DFT results

Calculations on WNb2Se6 in C2/m, monoclinic with r2SCAN+rVV10 yield an average interband dielectric loss factor ε″ over the 800–2500 nm band of 11.
Calculations on Ag5Te2Se2 in C2/m with r2SCAN+rVV10 yield an average interband dielectric loss factor ε″ over the 800–2500 nm band of 13.
With DFT (r2SCAN), we obtain for Pd2Rh2La3Ge4 in Immm, orthorhombic an average interband dielectric loss factor ε″ over the 800–2500 nm band of 31.
With DFT (r2SCAN), we obtain for Cu7Pd5 in C2/m, monoclinic an average interband dielectric loss factor ε″ over the 800–2500 nm band of 31.
Calculations on IrMo in P4/mmm, tetragonal with DFT (r2SCAN) yield an average interband dielectric loss factor ε″ over the 800–2500 nm band of 37.
Calculations on Sr3Ge4 in Immm with DFT (r2SCAN) yield an average interband dielectric loss factor ε″ over the 800–2500 nm band of 16.
Calculations on Ga2CuLaSi in Imm2, orthorhombic with DFT (r2SCAN) yield an average interband dielectric loss factor ε″ over the 800–2500 nm band of 40.
With DFT (r2SCAN), we obtain for Rh2Ba2Ge in C2/c, monoclinic an average interband dielectric loss factor ε″ over the 800–2500 nm band of 25.
With DFT (r2SCAN), we obtain for SnRu2Sc8 in Imm2, orthorhombic an average interband dielectric loss factor ε″ over the 800–2500 nm band of 30.
Calculations on Zr4AuInC2 in P-6m2 with DFT (r2SCAN) yield an average interband dielectric loss factor ε″ over the 800–2500 nm band of 30.
Calculations on Zn6CuPd5 in Cmmm, orthorhombic with DFT (r2SCAN) yield an average interband dielectric loss factor ε″ over the 800–2500 nm band of 19.
Calculations on Cu2Ba3P4 in C2/m, monoclinic with DFT (r2SCAN) yield an average interband dielectric loss factor ε″ over the 800–2500 nm band of 12.